Calculated properties

According to PET-OMat-S+D3(BJ) (machine-learned potential), rhombohedral ordered AlP0.2As0.6Sb0.2 [R3m, No. 160] has an elastic constant C44 of 32.67 GPa, a Poisson's ratio (Hill average) of 0.275, a Vickers hardness (empirical estimate) of 5.571 GPa, a longitudinal speed of sound in a polycrystal of 5.713 km/s, a transverse speed of sound in a polycrystal of 3.185 km/s and an elastic Debye temperature of 369.1 K.

At the DFT-PBEsol level, trigonal KRhSe2 (potassium rhodium selenide) [P-3m1, No. 164] (remark: doubtful) shows a mean electronic relative permittivity of 11.98 and a long-wavelength refractive index (mean over directions) of 3.462.

At the TASK level, orthorhombic ordered Mg0.5Hg0.5Te [Pmn21, No. 31] (pressurized to 1 GPa) shows a calculated smallest direct gap of 1.542 eV.

At the HSE12 level, tetragonal V2Ru3Zn intermetallic [P4/mmm, No. 123] shows a lowest optical phonon at the zone centre (negative if imaginary) of 122.2 cm⁻¹.

At the DFT-PBEsol level, tetragonal Ni3Ta (-1.2% (100) biaxial strain) shows a lowest optical phonon at the zone centre (negative if imaginary) of 171.3 cm⁻¹.

According to DFT-PBEsol, tetragonal AsBiMg2Rb2 [P4mm, No. 99] has a bulk modulus of 22 GPa.

At the DFT (r2SCAN) level, trigonal CaLaCu2As2 (calcium lanthanum copper arsenide) [P-3m1, No. 164] shows a volume of 20.7 Å³ per atom.

At the DFT (LDA) level, TlAlPAs [P-4m2] (remark: without LO-TO splitting) shows a highest zone-center phonon of 402 cm⁻¹.

According to hybrid DFT (HSE06), Pb4CdTe5 [I4/mmm] has a volume of 33.4 Å³ per atom.

According to LDA (VWN), HfNb2TaC4 [Pmmm] has a density of states within about 0.2 eV of the Fermi level of 0.355 states/eV per atom.

At the DFT-PBEsol level, monoclinic Au2GeS2Se2Sr [C2, No. 5] (remark: without LO-TO splitting) shows a highest zone-center phonon of 366 cm⁻¹.

At the DFT (r2SCAN) level, Sr6Ag3AlSn2 [C2] (+2% uniaxial strain along [001]) shows a density of states within about 0.4 eV of the Fermi level of 0.674 states/eV per atom, an energy relative to the unstrained cell of 1.784 meV/atom and a uniaxial stress, positive in tension of 0.710 GPa.